rev-vdW-DF2 predicts that CCO on Ru(10$\bar{1}$1) has a net charge of the adsorbed species by Bader analysis of -0.56 e, an adsorption-induced work function change at a coverage of one adsorbate per 0.93 nm² of 0.07 eV and a highest harmonic vibrational frequency of the adsorbate of 2067 cm-1. r2SCAN+rVV10 predicts that AlMe3 adsorbed on bare amorphous Al2O3 (adsorbed as the whole molecule, 0.90 per square nanometre) (remark: one small patch, and a learned potential made the glass; at best metastable, as a reacted form is lower in r2SCAN+rVV10) has a net charge of the adsorbed species by Bader partitioning of 0.05 e and a ΔE$_{vac}$ on adsorption of -0.33 eV. r2SCAN+rVV10 predicts that C2H6 adsorbed on Si(100)-(2×1), with one H on each dimer atom (coverage 0.85 per nm², intact) has a net charge of the adsorbed species by Bader partitioning of -0.01 e and a ΔE$_{vac}$ on adsorption of -0.05 eV. r2SCAN+rVV10 gives HNEt2 adsorbed on bare Cu(111) (adsorbed as the whole molecule, 1.14 per square nanometre) a net charge of the adsorbed species by Bader partitioning of 0.06 e and a work function shift upon adsorption of -1.31 eV. rev-vdW-DF2 gives CO-precovered Rh(111) (9.9 CO per nm²) with adsorbed HCOOH (cell cross-section 1.01 nm^2) a net charge of the adsorbed species by Bader analysis of 0.10 e, an adsorbate-induced work function change of -0.53 eV and a highest harmonic vibrational frequency of the adsorbate of 3368 cm-1. rev-vdW-DF2 predicts that AlH(acac) adsorbed on the Al/Ir-terminated (110) surface of IrAl (acac: acetylacetonate) (remark: a bond is so stretched that an adsorbate may be little more than its pieces) has a net charge of the adsorbed species by Bader analysis of 1.10 e, an adsorption-induced work function change at a coverage of one adsorbate per 1.02 nm² of -1.72 eV and a highest harmonic vibrational frequency of the adsorbate of 3119 cm-1. rev-vdW-DF2 predicts that MoO$_{2}$I$_{2}$ on Al/Mo(321) at an Al precoverage of 5.4 atoms/nm² (cell cross-section 1.11 nm^2) (remark: it may split as it lands) has a net charge of the adsorbed species by Bader analysis of -3.06 e, an adsorbate-induced work function change of -0.14 eV and a highest harmonic vibrational frequency of the adsorbate of 540 cm-1. rev-vdW-DF2 gives ScBr2 adsorbed on Al/Sc-terminated Al3Sc(111) a net charge of the adsorbed species by Bader analysis of -0.01 e, an adsorption-induced work function change at a coverage of one adsorbate per 1.16 nm² of -0.03 eV and a highest harmonic vibrational frequency of the adsorbate of 256 cm-1. rev-vdW-DF2 gives SiI$_{3}$ adsorbed on Ni-terminated δ-Ni$_{2}$Si(100) (axes b < a < c) (remark: some starts fell apart, so it may be short-lived) a net charge of the adsorbed species by Bader analysis of 0.01 e, an adsorption-induced work function change at a coverage of one adsorbate per 1.05 nm² of -0.07 eV and a highest harmonic vibrational frequency of the adsorbate of 385 cm-1. r2SCAN+rVV10 predicts that ZrCp(NMe2)3 adsorbed on β-Si3N4(0001) with 6.0 F and 6.0 NH per nm² (adsorbed as the whole molecule, 0.67 per square nanometre) has a net charge of the adsorbed species by Bader partitioning of 0.05 e and a ΔE$_{vac}$ on adsorption of -0.10 eV. r2SCAN+rVV10 gives MeOH adsorbed on bare monoclinic HfO2(001) (adsorbed as the whole molecule, 0.95 per square nanometre) (remark: the surface is metastable, as it has a lower form; at best metastable, as a reacted form is lower in r2SCAN+rVV10) a net charge of the adsorbed species by Bader partitioning of 0.02 e and a ΔE$_{vac}$ on adsorption of -0.74 eV. rev-vdW-DF2 predicts that CH$_{3}$CHCH on Ir(111) (remark: some starts fell apart, so it may be short-lived) has a net charge of the adsorbed species by Bader analysis of -0.18 e, an adsorption-induced work function change at a coverage of one adsorbate per 1.03 nm² of -0.54 eV and a highest harmonic vibrational frequency of the adsorbate of 3007 cm-1. rev-vdW-DF2 gives CH$_{2}$NH$_{2}$ on the Si-terminated (111) surface of C54-phase TiSi$_{2}$ a net charge of the adsorbed species by Bader analysis of -0.60 e, an adsorption-induced work function change at a coverage of one adsorbate per 1.36 nm² of -0.55 eV and a highest harmonic vibrational frequency of the adsorbate of 3408 cm-1. r2SCAN+rVV10 gives NF$_{3}$ adsorbate on a clean RuAl(110) substrate (adsorbed as the whole molecule, 1.00 per square nanometre) (remark: at best metastable, as a reacted form is lower in r2SCAN+rVV10) a net charge of the adsorbed species by Bader partitioning of -0.30 e and a work function shift upon adsorption of 0.16 eV. r2SCAN+rVV10 gives SiH3(NMe2) adsorbed on amorphous SiO2 with 4.1 Si-CH3 per nm² (adsorbed as the whole molecule, 0.69 per square nanometre) (remark: one small patch, and a learned potential made the glass) a net charge of the adsorbed species by Bader partitioning of 0.02 e and a ΔE$_{vac}$ on adsorption of -0.09 eV. rev-vdW-DF2 predicts that SiI$_{2}$N(CH$_{3}$)$_{2}$ adsorbed on the (10$\bar{1}$2) facet of NbSi$_{2}$ with Si as the terminating layer (remark: some starts fell apart, so it may be short-lived) has a net charge of the adsorbed species by Bader analysis of -0.57 e, an adsorption-induced work function change at a coverage of one adsorbate per 1.53 nm² of -0.49 eV and a highest harmonic vibrational frequency of the adsorbate of 3042 cm-1. rev-vdW-DF2 predicts that cyclo[CCHCH(O)CH2CH2CH] adsorbed on W(110) has a net charge of the adsorbed species by Bader analysis of -1.75 e, an adsorption-induced work function change at a coverage of one adsorbate per 1.14 nm² of -0.75 eV and a highest harmonic vibrational frequency of the adsorbate of 3008 cm-1. r2SCAN+rVV10 gives Mo(CO)6 on 1 ML fcc-site H preadsorbed on Co(0001) (molecularly adsorbed at 1.19 per nm²) a net charge of the adsorbed species by Bader partitioning of -0.03 e, a work function shift upon adsorption of -0.06 eV and an absolute net spin population of the adsorbate from Hirshfeld analysis of 0.00 Bohr magnetons. r2SCAN+rVV10 gives BCl$_{3}$ on fluorinated m-ZrO$_{2}$($\bar{1}$11), surface F density 18.0 × 10¹⁴ cm⁻² (adsorbed as the whole molecule, 0.75 per square nanometre) (remark: the surface is metastable, as it has a lower form; a bond of the surface opens) a net charge of the adsorbed species by Bader partitioning of 0.20 e and a ΔE$_{vac}$ on adsorption of -0.12 eV. r2SCAN+rVV10 gives MgCp2 adsorbed on TiN(111), with a full layer of NH in the places of the next N (adsorbed as the whole molecule, 1.08 per square nanometre) (remark: an idealized termination) a net charge of the adsorbed species by Bader partitioning of -0.01 e and a work function shift upon adsorption of 0.08 eV. r2SCAN+rVV10 predicts that SiI$_{4}$ adsorbate on a clean NiAl(110) substrate (adsorbed as the whole molecule, 1.08 per square nanometre) (remark: at best metastable, as a reacted form is lower in r2SCAN+rVV10) has a net charge of the adsorbed species by Bader partitioning of -0.11 e and a work function shift upon adsorption of -0.49 eV. rev-vdW-DF2 gives adsorbed Ta(HI)NI$_{2}$ on ε-TaN(10$\bar{1}$1) (N termination) (remark: some starts fell apart, so it may be short-lived) a net charge of the adsorbed species by Bader analysis of -0.75 e, an adsorption-induced work function change at a coverage of one adsorbate per 1.12 nm² of -0.82 eV and a highest harmonic vibrational frequency of the adsorbate of 1846 cm-1. rev-vdW-DF2 gives CH$_{2}$C(O)O on Ni(111) a net charge of the adsorbed species by Bader analysis of -0.94 e, an adsorption-induced work function change at a coverage of one adsorbate per 0.85 nm² of -0.06 eV and a highest harmonic vibrational frequency of the adsorbate of 3085 cm-1. rev-vdW-DF2 gives Mo(HBr)(NH)Br$_{3}$ on β-Mo$_{2}$N(001) with both Mo and N atoms in the terminating layer a net charge of the adsorbed species by Bader analysis of -1.16 e, an adsorption-induced work function change at a coverage of one adsorbate per 1.08 nm² of -0.44 eV and a highest harmonic vibrational frequency of the adsorbate of 3352 cm-1.